Simulation summary

## Ge1 La1 N1 Pd1 [No. 129]
MACE-MPA-0 (machine-learned potential) results
formation energy: -0.96 eV atom⁻¹

## Mo2 Ru5 W1 [No. 42]
DFT-r2SCAN results
electron-phonon resistivity at 300 K: 26.9 μΩ·cm

## B2BrI5 [Pm], at 8 GPa
PBEsol+D3(BJ) results
cell volume per atom: 24.4 Å^3/atom

## Zr4V2C3 [P31m]
DFT-r2SCAN results
cell volume per atom: 15.0 Å^3/atom

## Ra3Sr3S2O4 [P-1]
DFT-PBEsol results
minimum optical phonon frequency ω_min at the Γ point (imaginary modes negative): -40.93 cm-1
direction-averaged optical dielectric constant: 4.593
isotropically averaged refractive index n(λ → ∞): 2.143

## F3 I1 Zn2 [No. 8]
HSE06+D3 results
minimum optical phonon frequency ω_min at the Γ point (imaginary modes negative): 28.24 cm-1

## Hf2ZrIr6Pt3 [C2/m]
DFT-PBEsol results
B0: 290 GPa

## NbIrCoAl [F-43m]
TPSS results
magnetic moment per atom: 0.50 Bohr magnetons per atom

## Ni1 Ru2 [No. 164]
DFT-PBEsol results
electron-phonon resistivity at 300 K: 14.7 μΩ·cm

## In4 N3 Sb1 [No. 221]
SCAN+rVV10 results
cell volume per atom: 17.1 Å^3/atom

## strontium diazenide [No. 139]
vdW-DF-C09 results
density of electronic states g(E) within roughly 0.2 eV on either side of the Fermi level: 0.511 states/eV per atom
average vF: 5.173 10⁵ m/s
orientationally averaged unscreened plasma frequency: 5.145 eV
free-carrier plasma energy in the ab plane: 4.300 eV
bare c-axis plasma frequency ωp,c: 6.514 eV
product of resistivity and electron mean free path, averaged over directions: 10.67 10⁻¹⁶ Ω m²

## Mg1 S2 Se4 Zn5 [No. 8]
DFT (LDA) results
cell volume per atom: 21.4 Å^3/atom

## In1 Ni2 Zn1 [No. 25], at the lattice parameters of ZnPt2In
HSEsol results
calculated energy band gap: 0.00 eV

## Ag1 Ni3 [No. 221]
DFT-r2SCAN results
cell volume per atom: 12.1 Å^3/atom

## ordered Zr0.5Ti0.5ZnCuIn [No. 115]
AM05 results
density of electronic states g(E) within roughly 0.2 eV on either side of the Fermi level: 0.503 states/eV per atom

## Al1 Ga2 Zr6 [No. 189]
DFT-PBEsol results
electron-phonon resistivity at 300 K: 102.9 μΩ·cm